Calculated properties

According to r2SCAN+rVV10//rev-vdW-DF2, HCOOH(ads) on Ru(0001) with an initial acetylacetonate coverage of 2.5 per nm² (1.59 nm² cell, acac: acetylacetonate) (remark: the same calculation in rev-vdW-DF2 missed its lab check on clean surfaces) has an energy of adsorption (negative = exothermic) of -0.87 eV. According to ωB97M-V//r2SCAN+rVV10, HNMe2 adsorbed on hydroxylated α-Al2O3(1-102), with 4.1 terminal OH and 4.1 bridging OH per nm² (molecular adsorbate, areal density 0.82 nm⁻²) (remark: not checked against measurements) has an adsorption energy, defined as E(adsorbate/surface) − E(surface) − E(free adsorbate) of -1.70 eV. According to optB88-vdW//rev-vdW-DF2, BH3 adsorbed on Mo(321) precovered with 6.3 Br per nm² (1.11 nm² cell) (remark: the same calculation in rev-vdW-DF2 missed its lab check on clean surfaces) has an energy of adsorption (negative = exothermic) of -2.05 eV and a ΔE_ads relative to the clean surface (positive = weaker adsorption) of 0.59 eV. At the optB88-vdW//rev-vdW-DF2 level, Cl* on Si-terminated Mo3Si(110) with O preadsorbed at a coverage of 11.8 nm⁻² (lateral cell area: 1.35 nm²) (remark: the same calculation in rev-vdW-DF2 missed its lab check on clean surfaces; the surface itself rearranges; the layer has a lower arrangement that the search missed) shows an energy of adsorption (negative = exothermic) of -3.56 eV. According to optB88-vdW//rev-vdW-DF2, SiH2Cl2 adsorbed on Ru/Si-terminated CsCl-type RuSi(110) precovered with 2.1 tmm per nm² (0.97 nm² cell, tmm: trimethylenemethane) (remark: the same calculation in rev-vdW-DF2 missed its lab check on clean surfaces; the surface itself rearranges; the layer rearranges into a higher form than its reference, and a lower one may exist; an adsorbed state may be short-lived; it may split as it lands) has an energy of adsorption (negative = exothermic) of -1.26 eV and a ΔE_ads relative to the clean surface (positive = weaker adsorption) of 0.26 eV. According to optB88-vdW//rev-vdW-DF2, SiHCl3* on NbSi2(10-12) (Si-terminated) with 6.5 Br per nm² pre-adsorbed (lateral cell area: 1.53 nm²) (remark: the same calculation in rev-vdW-DF2 missed its lab check on clean surfaces; the surface itself rearranges) has an energy of adsorption (negative = exothermic) of -0.46 eV. At the rev-vdW-DF2//r2SCAN+rVV10 level, O3 adsorbed on bare tetragonal SrTiO3(001) with TiO2 termination (molecular adsorbate, areal density 0.83 nm⁻²) (remark: the gap nearly closes, so it's sensitive to the cell and method; the real surface's reconstruction is left out) shows an adsorption energy, defined as E(adsorbate/surface) − E(surface) − E(free adsorbate) of -1.06 eV. According to HSE06-D3//r2SCAN+rVV10, an otherwise bare NiO(100) slab with adsorbed GaMe3 (molecular adsorbate, areal density 0.73 nm⁻²) (remark: not checked against measurements; no Hubbard U) has an adsorption energy, defined as E(adsorbate/surface) − E(surface) − E(free adsorbate) of -1.56 eV. According to r2SCAN+rVV10, CoCp2 adsorbed on bare Cu(100) (molecular adsorbate, areal density 0.99 nm⁻²) (remark: this method missed its lab check) has an adsorption energy, defined as E(adsorbate/surface) − E(surface) − E(free adsorbate) of -1.23 eV. According to RPBE//rev-vdW-DF2, the SiH3N(CH3)2 adsorbate on a C54-type TiSi2(111) slab with Si termination and 4.4 preadsorbed CH3CH(CH3)O per nm² (lateral cell area: 1.36 nm²) (remark: the same calculation in rev-vdW-DF2 missed its lab check on clean surfaces; the surface itself rearranges; the layer rearranges into a lower form than its reference; an adsorbed state may be short-lived; it may split as it lands; the search may have missed a lower arrangement of the layer) has an energy of adsorption (negative = exothermic) of 0.14 eV. At the rev-vdW-DF2 level, Al(N(CH3)2)3 adsorbed on Al-terminated θ-CuAl2(001) precovered with 8.2 Cl per nm² (1.83 nm² cell) (remark: this method missed its lab check on clean surfaces; the surface itself rearranges) shows an energy of adsorption (negative = exothermic) of -0.73 eV. At the ωB97M-V//r2SCAN+rVV10 level, SiH2I2 adsorbed on Si(100)-(2×1), with one NH2 and one H on each dimer, and every NH2 on the same side of the row (coverage 0.85 per nm², intact) (remark: not checked against measurements; at best metastable, as a reacted form is lower in r2SCAN+rVV10) shows an adsorption energy, defined as E(adsorbate/surface) − E(surface) − E(free adsorbate) of -0.63 eV. According to rev-vdW-DF2//r2SCAN+rVV10, WF6 adsorbed on GaAs(110), with one OH on each top Ga and one H on each top As (coverage 0.74 per nm², intact) (remark: not checked against measurements; the surface is metastable, as it has a lower form; at best metastable, as a reacted form is lower in r2SCAN+rVV10) has an adsorption energy, defined as E(adsorbate/surface) − E(surface) − E(free adsorbate) of -0.86 eV. According to rev-vdW-DF2//r2SCAN+rVV10, SF6 on hydroxylated bixbyite In2O3(111) with 3.4 bridging OH per nm² (molecular adsorbate, areal density 0.56 nm⁻²) (remark: not checked against measurements) has an adsorption energy, defined as E(adsorbate/surface) − E(surface) − E(free adsorbate) of -0.25 eV. According to rev-vdW-DF2, IrCp(CO)2 adsorbed on Ir(111) precovered with 1.2 (Cp) per nm² (1.61 nm² cell) (remark: this method missed its lab check on clean surfaces; an adsorbate's ring lies on the surface, and has nearly left its metal) has an energy of adsorption (negative = exothermic) of -3.34 eV and a ΔE_ads relative to the clean surface (positive = weaker adsorption) of 0.22 eV. According to RPBE-D3//r2SCAN+rVV10, CHF3 adsorbed on α-cristobalite SiO2(101) with 4.9 F per nm² (molecular adsorbate, areal density 0.61 nm⁻²) (remark: not checked against measurements) has an adsorption energy, defined as E(adsorbate/surface) − E(surface) − E(free adsorbate) of -0.17 eV. At the HSE06-D3//r2SCAN+rVV10 level, CF4 adsorbed at the a-HfO2 surface with an F density of 6.7 per nm² (molecular adsorbate, areal density 0.84 nm⁻²) (remark: not checked against measurements; one small patch, and a learned potential made the glass; the surface is metastable, as it has a lower form) shows an adsorption energy, defined as E(adsorbate/surface) − E(surface) − E(free adsorbate) of -0.33 eV. At the ωB97M-V//r2SCAN+rVV10 level, acetylacetone (enol) adsorbed on InP(100)-(2×2), ending in P dimers with one H each (molecular adsorbate, areal density 0.72 nm⁻²) (remark: not checked against measurements) shows an adsorption energy, defined as E(adsorbate/surface) − E(surface) − E(free adsorbate) of -0.93 eV. At the optB88-vdW//rev-vdW-DF2 level, AlClF2 adsorbed on Al-terminated NiAl(100) (remark: the same calculation in rev-vdW-DF2 missed its lab check) shows an energy of adsorption (negative = exothermic) of -2.80 eV and an E_form using solid Al and HCl, HF and H2 gases as references of -6.61 eV. According to rev-vdW-DF2//r2SCAN+rVV10, HNMe2 adsorbed on bare monoclinic WO3(001) (molecular adsorbate, areal density 0.92 nm⁻²) has an adsorption energy, defined as E(adsorbate/surface) − E(surface) − E(free adsorbate) of -1.41 eV. According to rev-vdW-DF2//r2SCAN+rVV10, Pt(MeCp)Me3 adsorbed on fluorinated rutile SnO2(110), with 4.7 terminal F and 4.7 bridging F per nm² (molecular adsorbate, areal density 0.78 nm⁻²) (remark: not checked against measurements; the gap nearly closes, so it's sensitive to the cell and method; depends on the slab's thickness) has an adsorption energy, defined as E(adsorbate/surface) − E(surface) − E(free adsorbate) of -1.40 eV. According to rev-vdW-DF2, Si2H6 adsorbed on Ni-terminated δ-Ni2Si(100) (axes b < a < c) precovered with 2.9 CH2CHCH2 per nm² (1.05 nm² cell) (remark: this method missed its lab check on clean surfaces; the layer rearranges into a higher form than its reference, and a lower one may exist; it may split as it lands) has an energy of adsorption (negative = exothermic) of -1.80 eV and a ΔE_ads relative to the clean surface (positive = weaker adsorption) of 1.20 eV. At the HSE06-D3//r2SCAN+rVV10 level, CF2 on anatase TiO2(001) after fluorination, bearing 4.7 terminal F per square nanometre (molecular adsorbate, areal density 0.78 nm⁻²) (remark: not checked against measurements; distant slab atoms move, so it may depend on the cell's size; the real surface's reconstruction is left out; at best metastable, as a reacted form is lower in r2SCAN+rVV10) shows an adsorption energy, defined as E(adsorbate/surface) − E(surface) − E(free adsorbate) of -1.18 eV. According to optB88-vdW//rev-vdW-DF2, WCl5 adsorbed on the silicon-terminated (112) face of tetragonal WSi2 already covered with 7.2 hydrogen atoms per square nanometer (lateral cell area: 1.24 nm²) (remark: the same calculation in rev-vdW-DF2 missed its lab check on clean surfaces; the layer rearranges into a higher form than its reference, and a lower one may exist) has an energy of adsorption (negative = exothermic) of -1.70 eV and a ΔE_ads relative to the clean surface (positive = weaker adsorption) of 1.18 eV. At the optB88-vdW//rev-vdW-DF2 level, HCOOH on MeCp-covered Rh(211) (MeCp coverage 1.7 nm⁻²) (lateral cell area: 1.78 nm²) (remark: the same calculation in rev-vdW-DF2 missed its lab check on clean surfaces; the layer has a lower arrangement that the search missed) shows an energy of adsorption (negative = exothermic) of -1.08 eV. At the rev-vdW-DF2 level, Al(CH3)3 adsorbed on the Al-terminated Ni2Al3(10-11) surface (remark: this method missed its lab check; some starts fell apart, so it may be short-lived) shows an energy of adsorption (negative = exothermic) of -1.17 eV and a formation energy referenced to solid Al and gas-phase CH4 and H2 of 0.84 eV. According to HSE06-D3//r2SCAN+rVV10, SiMe3(NMe2) adsorbed on amorphous Ta2O5 with 4.7 OH per nm² (molecular adsorbate, areal density 0.79 nm⁻²) (remark: not checked against measurements; one small patch, and a learned potential made the glass; the surface is metastable, as it has a lower form; at best metastable, as a reacted form is lower in r2SCAN+rVV10) has an adsorption energy, defined as E(adsorbate/surface) − E(surface) − E(free adsorbate) of -1.44 eV. At the HSE06-D3//r2SCAN+rVV10 level, H2O2 adsorbed on bare bixbyite Y2O3(111) (coverage 0.52 per nm², intact) (remark: at best metastable, as a reacted form is lower in r2SCAN+rVV10) shows an adsorption energy, defined as E(adsorbate/surface) − E(surface) − E(free adsorbate) of -1.34 eV. At the r2SCAN+rVV10 level, HCOOH on bare hex-La2O3(0001) (molecular adsorbate, areal density 0.83 nm⁻²) (remark: at best metastable, as a reacted form is lower in r2SCAN+rVV10; a bond of the surface opens) shows an adsorption energy, defined as E(adsorbate/surface) − E(surface) − E(free adsorbate) of -1.11 eV. According to RPBE-D3//r2SCAN+rVV10, acetic acid adsorbed on GaN(0001), with three F for every four top Ga atoms (molecular adsorbate, areal density 0.95 nm⁻²) (remark: not checked against measurements; the slab has an unscreened polarization field; a bond of the surface opens) has an adsorption energy, defined as E(adsorbate/surface) − E(surface) − E(free adsorbate) of -1.76 eV. At the rev-vdW-DF2 level, dicobalt hexacarbonyl tert-butylacetylene adsorbed on bare Pd(111) (coverage 0.61 per nm², intact) (remark: the same calculation in r2SCAN+rVV10 missed its lab check; partly dissociated, with a bond stretched by over 18%) shows an adsorption energy, defined as E(adsorbate/surface) − E(surface) − E(free adsorbate) of -4.59 eV. According to optB88-vdW//rev-vdW-DF2, atomic Cl adsorbed on Al-terminated D023-ZrAl3(110) (remark: the same calculation in rev-vdW-DF2 missed its lab check) has an energy of adsorption (negative = exothermic) of -4.09 eV and a formation energy with HCl(g) and H2(g) as reference states of -1.89 eV.